DFT results

ZrNbCSi in P-3m1 was studied in r²SCAN, where its volume per atom equals 15 Å³/atom.
Within r²SCAN, ordered AlP0.8Sb0.2 in Imm2 is found to have a softest optical mode frequency at q = 0 (negative if unstable) of 76.30 cm^-1.
RuNi2Cu in P-6m2 was studied in PBEsol, where its Debye temperature from elastic wave velocities equals 445.9 K.
Within PBEsol, ordered Sc0.8Al0.2N in Immm is found to have a GH of 162.5 GPa, a Young's modulus (Voigt–Reuss–Hill average) of 390.5 GPa, a polycrystalline Poisson's ratio ν (Hill average) of 0.202, a longitudinal sound speed in the polycrystalline material of 10.03 km s⁻¹, a polycrystalline shear wave velocity of 6.131 km s⁻¹ and a Debye temperature from elastic wave velocities of 916.5 K.
Within PET-MAD-S 1.6 (machine-learned potential), PbGe2SSeTe in I4mm (remark: without LO-TO splitting) is found to have a highest optical phonon frequency at Γ of 224 cm^-1.
Within PBEsol, YScAl6 in P-6m2 is found to have a softest optical mode frequency at q = 0 (negative if unstable) of 141.2 cm^-1, a ρab (phonon-limited, 300 K) of 23.81 uOhm cm, a phonon-limited resistivity along the c axis at 300 K of 16.75 uOhm cm, a total EPC strength λ of 0.367 and a conduction-electron mean free path at 300 K of 7.909 nm.
CsRb3TeHI in Imm2 ([100]–[010] shear strain: +1.5%) was studied in r²SCAN, where its strain energy per atom equals 0.180 meV per atom and its tangential stress equals 0.089 GPa.
Within HISS, ZnGePAs in R3m (remark: without LO-TO splitting) is found to have a highest optical phonon frequency at Γ of 405 cm^-1.
Ga2NP in R3m (uniaxial strain ∥ [1-100]: -1%) was studied in PBEsol, where its c-axis lattice parameter equals 17.51 Å, its ρ equals 4.947 g cm⁻³, its average nearest-neighbor distance ⟨dNN⟩ equals 2.059 Å, its smallest first-neighbour distance of phosphorus equals 2.250 Å, its distance from P to its farthest first-shell neighbor equals 2.346 Å and its avg. transverse strain εT equals 0.278 %.
Within PBEsol, BaAu2B2 in I4/mmm is found to have a softest optical mode frequency at q = 0 (negative if unstable) of 48.66 cm^-1.
MgCd2Se3 in P-3m1 was studied in r2SCAN+D3(BJ), where its volume per atom equals 22 Å³/atom.
ordered GeI0.5Br1.5 in P-3m1 was studied in r2SCAN+rVV10, where its volume per atom equals 31 Å³/atom.